DFT results

## MnRu5Ga4 in P4/mmm
DFT-r2SCAN results
bulk modulus: 222 GPa

## Zr2Te4O11Br2 in P-1, No. 2
DFT-r2SCAN results
r2SCAN band gap before spin-orbit correction: 3.03 eV

## CaPdAl5 in P4/mmm
DFT-r2SCAN results
remark: metallic, and in good metals electrons carry most of the heat
ratio of bulk modulus to shear modulus: 1.38
vl: 6.70 km s⁻¹
transverse wave speed cT: 4.07 km s⁻¹
mean acoustic wave velocity: 4.50 km s⁻¹
ΘD: 507 K
amorphous limit of the lattice thermal conductivity: 1.2 W/m·K

## MoNi6Sb in Pmm2
DFT-r2SCAN results
elastic stiffness C44: 75.6 GPa
elastic stiffness C55: 59.3 GPa
elastic stiffness C66: 53.6 GPa

## La2Zn5Al3 in Ibam
DFT-r2SCAN results
interband part of Im ε(ω) at a photon energy of 0.5 eV: 36
interband part of Im ε(ω) at a photon energy of 0.75 eV: 21
interband part of Im ε(ω) at a photon energy of 1 eV: 22
interband part of Im ε(ω) at a photon energy of 1.25 eV: 25
interband part of Im ε(ω) at a photon energy of 1.5 eV: 22
interband part of Im ε(ω) at a photon energy of 2 eV: 22

## Zr2Pt2Zn3 in C2/m, No. 12
DFT-r2SCAN results
average atomic basin volume of zirconium from Bader analysis: 14.2 Å^3
average atomic basin volume of platinum from Bader analysis: 23.6 Å^3
average atomic basin volume of zinc from Bader analysis: 14.2 Å^3

## Ba4Sn5Ge2 in P2/m, No. 10
DFT-r2SCAN results
real dielectric function ε1(633 nm): -0.83
imaginary part of the dielectric function at 633 nm: 16

## Sc12Cu5Bi in Immm, No. 71
DFT-r2SCAN results
total spin magnetic moment with spin-orbit coupling: 1.07 μB per formula unit

## Sr2Al7 in P-3m1, No. 164
DFT-r2SCAN results
bulk modulus: 57 GPa

## CdUO2(TeO3)2 in C2/m, No. 12
r2SCAN+rVV10 results
atomic volume: 15.3 Å^3/atom

## Cd2Sn2Sb3As in C2, No. 5
r2SCAN+rVV10 results
ratio of bulk modulus to shear modulus: 2.26
vl: 3.64 km s⁻¹
transverse wave speed cT: 1.92 km s⁻¹
mean acoustic wave velocity: 2.14 km s⁻¹
ΘD: 200 K
amorphous limit of the lattice thermal conductivity: 0.41 W/m·K

## La4NiIn in P21/m, No. 11
DFT-r2SCAN results
bulk modulus: 32 GPa

## Y3Mg3PdCuZn in P-6, No. 174
DFT-r2SCAN results
L*: 85
a*: -6
b* (CIELAB color): 8
C*ab: 10

## Ta2NiRh2 in Cmc21
DFT-r2SCAN results
electronic DOS at the Fermi energy: 0.44 per eV per atom

## Ca2MgIr3 in P63/mmc
DFT-r2SCAN results
shortest Ir–Ir bond length: 2.64 angstrom
minimum Mg–Ir interatomic distance: 2.69 angstrom
shortest Ca–Ca bond length: 3.06 angstrom

## Ca2PdGa7 in P-4m2, No. 115
DFT-r2SCAN results
reflectance at 450 nm: 60 %
reflectance at 550 nm: 58 %
reflectance at 633 nm: 60 %
reflectance at 650 nm: 60 %